Calculated properties

crystal; space group; system; theory; result
In3PAsSb; P3m1; -; PBEsol; bulk modulus 53 GPa
zinc-blende BeSe; F-43m; -3% biaxial strain in the (111) plane, other dimensions held; HSE06; "mean distance to the nearest neighbour 2.176 Å; shortest distance from Be to its first shell of neighbours 2.176 Å; longest distance from Be to its first shell of neighbours 2.204 Å"